[ωB97X-D3(BJ)] intermediate of the gas-phase reaction Al(CH3CH(CH3)O)(CH3)2 + Si(OH)3(Si(OH)3) → Al(Si(OH)3)(CH3)2 + Si(OH)3(OCH(CH3)2), singlet, whose only reacting bonds are the old Al-O and the new Si-O; second reactant: a molecular model of an oxygen vacancy, which is an Si-Si bond; surface modeled: silica: length of the Al–O bond that is cleaved in the reaction = 1.92 angstrom, Mayer bond index of the Al-O bond that the reaction cleaves = 0.51, d(Si–Si) of the breaking bond = 3.65 angstrom, Si–Si Mayer bond order (breaking bond) = 0.00, Al–Si distance (bond formed in the reaction) = 3.35 angstrom, Mayer bond order of the Al–Si bond formed in the reaction = 0.02
[ωB97X-D3(BJ)] intermediate of the gas-phase ligand exchange Al(CH3CH(CH3)O)(CH3)2 + AlCl3 → Al(CH3)2Cl + Al(CH3CH(CH3)O)Cl2, singlet, with both the reactant and the product bonds: Al–O distance (bond formed in the reaction) = 1.80 angstrom, Mayer bond order of the Al–O bond formed in the reaction = 0.76
[ωB97X-D3(BJ)] product complex of the gas-phase ligand exchange Cu(acac)2 + AlCl3 → Cu(acac)Cl + Al(acac)Cl2, doublet; acac: acetylacetonate: Al–O distance (bond formed in the reaction) = 1.81 angstrom, Mayer bond order of the Al–O bond formed in the reaction = 1.49
[B3LYP-D4/C-PCM] first intermediate in the aqueous cleavage of the Al-O bond of Al(OH)2(H2O)-OSi(OH)3 (a cluster model of a silicate of Al) by H2O2 (keeping its O-O bond), 3 further explicit waters, etchant at 1 mol/L, a path on which the metal first binds the new group; at this point: with the bond whole and a new group other than water on the metal: Al-O bond distance (bond to the leaving group) = 1.750 angstrom